Computed values

Crystal; Symmetry; System; Functional; Remark; Fermi contact term for ⁶⁹Ga [MHz]; Dipolar hyperfine coupling T(⁶⁹Ga) (A∥ = A_iso + 2T) [MHz]
wurtzite GaN; P63mc; Be substitutional on Ga next to a Fe substitutional on Ga, charge 0, spin 3, about C1 symmetry, nucleus: Ga with 4 N at 1.93 to 1.95 Å, 5.52 Å from the atom with the most spin; PBEsol on HSE06 geometries; "a state with opposed spins is lower; not HSE06's ground state; not a gapped ground state in this method; the isotropic part lacks core polarization"; -12.4; 0.37